Simulation summary

Q: What does GFN1-xTB (tight binding) give for a neutral Si antisite on the C site (Si$_{\mathrm{C}}$) (site 1 of 2) in Si$_6$C [R3m] (periodic cell with 42 atoms)?
A: The density of electronic states g(E) within roughly 0.4 eV on either side of the Fermi level is 0.111 states/eV per atom.

Q: What does MACE-MPA-0 (machine-learned potential) give for Mg$_4$Ba$_4$SiGe$_3$ [Pm]?
A: The volume is 28.8 Å³/atom.

Q: What does rVV10 give for substitutional Bi on the S site (Bi$_{\mathrm{S}}$) in orthorhombic SiS$_2$ [Ibam] (1/32 substitution)?
A: The net spin magnetization integrated over the cell is 1 μB and the maximum local spin moment is 0.304 μB.

Q: What does PET-OMat-S (machine-learned potential) give for substitutional Te on the Br site (Te$_{\mathrm{Br}}$) (site 2 of 3) in lanthanum gold bromide La$_4$AuBr$_5$ [C2/m] (1/15 substitution)?
A: The ΔE$_{sub}$ is 0.76 eV.

Q: What does SevenNet-0 (machine-learned potential) give for RbScHgF6 [P312]?
A: The elastic constant C$_{44}$ is 9.20 GPa and the Poisson's ratio (Hill) is 0.331.

Q: What does SCAN+rVV10 give for intermetallic ZrAg$_5$ [C2/m]?
A: The density of electronic states g(E) within roughly 0.2 eV on either side of the Fermi level is 0.452 states/eV per atom.

Task: estimate the r²SCAN result for a neutral Si vacancy (V$_{\mathrm{Si}}$) (next to 4 Ge) in Si$_4$CGe$_3$ [Pmm2] (relative to the pure elements, supercell of 32 atoms).
Answer: defect formation enthalpy ΔH$_f$ 2.25 eV

Q: What does MACE-MPA-0 (machine-learned potential) give for the strontium niobium oxide Sr$_2$NbO$_4$ [I4/mmm]?
A: The volume is 15.0 Å³/atom.

Q: What does DD-RSH-CAM give for a neutral O vacancy (site 1 of 8) in HfTi3O8 [Cm] (36-atom cell) (remark: doubtful)?
A: The calculated largest E$_g$ near the Fermi energy is 2.692 eV, the net spin magnetization integrated over the cell is 2 μB and the maximum local spin moment is 0.868 μB.

Task: estimate the r2SCAN+rVV10 result for substitutional Li on the Cu site (Li$_{\mathrm{Cu}}$) in copper iron cobalt germanide CuFeCoGe$_2$ [Pmma] (x_Li = 25%).
Answer: density of electronic states g(E) within roughly 0.4 eV on either side of the Fermi level 0.542 states/eV per atom

Q: What does LDA give for intermetallic Nb$_6$Ru$_7$ [R$\bar{3}$m]?
A: The calculated band-gap energy is 0.00 eV.

Task: estimate the HSE06 result for a neutral O vacancy (site 2 of 5) in TaTi5O12 [C2/m] (36-atom cell) (remark: doubtful: the run may have ended in a false, metastable or unconverged electronic or spin state).
Answer: density of electronic states g(E) within roughly 0.4 eV on either side of the Fermi level 0.310 states/eV per atom

Q: What does BEEF-vdW give for Ca substituting for Ag in AgGa3As2Se2 [P-4m2] (1 in 4)?
A: The ΔE$_{sub}$ is -2.53 eV.

Q: What does r²SCAN give for substitutional Pb on the Mg site (Pb$_{\mathrm{Mg}}$) in intermetallic MgLaYAg [P4mm] (1/8 substitution)?
A: The ΔE$_{sub}$ is -1.42 eV.

Q: What does AM05 give for a neutral Se antisite on the Te site (Se$_{\mathrm{Te}}$) (next to 1 Cd and 5 Pb) in CdPb$_5$Se$_3$Te$_3$ [P1] (relative to the pure elements, supercell of 24 atoms) (remark: doubtful: it includes the strain energy of another functional's geometry)?
A: The defect formation enthalpy ΔH$_f$ is -0.30 eV.

Q: What does LAK give for TiHfMoNbO$_8$ [P2] (remark: doubtful: it includes the strain energy of another functional's geometry)?
A: The formation energy is -3.04 eV atom⁻¹.